## BiAg2SbSe4 [Imma]
r²SCAN results
m_h* along c: 0.19 m_0
hole effective mass along the b axis: 0.67 m_0
m*_h,a: 0.87 m_0

## GaFrSeS [P-1]
r2SCAN+rVV10 results
hole effective mass at 8° from the b axis: 0.99 m_0
hole effective mass at 11 degrees from the crystallographic a direction: 2.7 m_0
hole mass 7° off the ab-plane normal: 5.1 m_0

## Cr2VO5 [I41/amd]
r2SCAN+U results
effective mass of holes in the a–b plane: 0.89 m_0
m_h* along c: 1.8 m_0

## Nd2Br5 [P21/m]
r2SCAN+rVV10 results
hole effective mass along the b axis: 3.5 m_0
effective mass of holes in the [10−1] direction: 21 m_0

## C2H2N8O3Pb [C2/c]
r2SCAN+rVV10 results
valence-band hole effective mass at an angle of 10° to the reciprocal axis a*: 2.3 m_0
hole effective mass along the b axis: 6.1 m_0
hole effective mass at 10° from the c axis: 19 m_0

## MgTiNi2Bi2 [I-42d]
r²SCAN results
effective mass of holes in the a–b plane: 0.85 m_0
m_h* along c: 0.66 m_0

## NiTeO2 [P1]
r2SCAN+U results
hole mass along an axis tilted 7° from [1−11]: 1.6 m_0
hole mass along an axis tilted 14° from [110]: 1.6 m_0
hole mass along an axis tilted 13° from [1−1−1]: 6.6 m_0

## C28H28N2O8 [P-1]
r2SCAN+rVV10 results
hole effective mass at 19° from the b axis: 0.62 m_0
hole effective mass at 2 degrees from the crystallographic a direction: 2.6 m_0

## RbNbO3 (rubidium niobate) [P4mm]
r²SCAN results
effective mass of holes in the a–b plane: 1.1 m_0

## alpha-ZnLi2GeS4
r²SCAN results
m*_h,a: 0.78 m_0
hole effective mass along the b axis: 2.1 m_0
m_h* along c: 2.6 m_0

## TlAgHg2Cl8 [P-1]
r2SCAN+rVV10 results
hole effective mass at 2° from the c axis: 1.0 m_0
hole mass along an axis tilted 6° from [1−10]: 6.7 m_0
hole mass along an axis tilted 12° from [110]: 22 m_0

## C10H8Cl2HgN2S2 [C2/c]
r2SCAN+rVV10 results
hole effective mass at 3 degrees from the crystallographic a direction: 4.5 m_0
hole effective mass along the b axis: 7.7 m_0
hole mass 3° off the ab-plane normal: 19 m_0